Crystal	Space group	Case	Theory	Remark	Result
Al3Ga4As7	R3	at 2 GPa	DFT (LDA)	doubtful: the result may owe much to the strain of another method's geometry	mean electron mass 0.07 electron masses
MgLi2C2O6	R-3	-	rSCAN	-	computed band gap 5.16 eV
Zn2Ca3BaN2As2	Pm	-	TASK	-	hole mass (harmonic mean over directions) 0.310 m_e
MnB4	Immm	+1.5% biaxial strain in the (001) plane, other dimensions held	DFT-PBEsol	-	net moment 0.11 μB per atom
AgCsBr2Cl	I4/mmm	-	DFT-r2SCAN	-	lattice constant a 7.628 Å; lattice constant c 10.69 Å; density 4.654 g/cm³; mean distance to the nearest neighbour 2.777 Å
AlIn5P5Sb	Pmm2	uniaxial strain ∥ [100]: +1%	DFT-r2SCAN	-	lattice constant a 4.240 Å; lattice constant b 4.198 Å; lattice constant c 17.70 Å; density 4.627 g/cm³; mean distance to the nearest neighbour 2.547 Å; shortest distance from Al to its first shell of neighbours 2.426 Å
AgPtCa4	C2/c	(001) plane strained biaxially by +2.4%	DFT-r2SCAN	-	density of states within about 0.4 eV of the Fermi level 0.614 states/eV per atom; energy relative to the unstrained cell 5.733 meV/atom; mean in-plane stress, positive in tension 1.274 GPa
Al3PtTiTa	P-3m1	ordered, space group P-3m1, 62% unlike pairs	EAM (force field)	doubtful: it relaxed to a cell whose proportions differ from the given one's by over 8%	transverse speed of sound in a polycrystal 1.699 km/s; elastic Debye temperature 224.0 K
Li5NaO6	R32	-	DFT (LDA)	-	computed band gap 1.57 eV
RaSb2O6	P-31m	+3% biaxial strain parallel to (0001), zero out-of-plane strain	DFT-PBEsol	-	computed band gap 2.28 eV
Hg2Pb3Te5	R-3m	-	DFT-PBEsol	-	energy of formation -0.23 eV per atom
LiTaO2	P63/mmc	-	DFT (LDA)	-	volume 9.2 Å³ per atom